First-principles data

crystal & space group & functional & maximum spin magnetic moment on a single atom [μB] \\
\hline
LaSc2FeO6 & No. 146 & r²SCAN & 4.096 \\